[r2SCAN meta-GGA] non-crystalline InGaZnO4, O atom (bonded to 2 In and 1 Ga; 3.93 Å from the defect) at interstitial H (charge -1; as a hydroxyl; nearest metals Ga at 2.4 Å, In at 2.6 Å, Ga at 2.7 Å, Zn at 2.8 Å and In at 3.3 Å) (remark: not checked against measurements; a learned potential made the glass; it may ionize in a larger cell; metals trap two of the electrons, and in HSE06 such forms are almost never as stable as charge +1; without the cell's charged background, about 0.2 eV higher per unit of positive charge; with the core hole its sign may differ): initial-state O 1s binding-energy shift (relative to its element's mean in the defect-free film) = -0.09 eV, initial-state O 1s binding-energy shift (relative to the same atom without the defect) = -0.51 eV